First-principles data

| Compound | Space group | Functional | Result | observed |
|---|---|---|---|---|
| tetragonal zircon BiVO4 | I41/amd | HSE06, of the electrons alone, at long wavelengths | birefringence 0.298; refractive index 2.226 | BiVO4 (phase not stated): refractive index 2.45 (single crystal, at 670 nm, mean refractive index) |
| Ga₈SbAs₇ | F-43m | HSE06 | calculated band gap 0.99 eV | - |
| CuGa3As2Se2 | P-4m2 | r2SCAN | shear modulus 39 GPa; Young's modulus 98 GPa | - |
| Ca₃Fe₂Si₄O₁₄ | P2₁/c | r²SCAN+U | bulk modulus 97 GPa | - |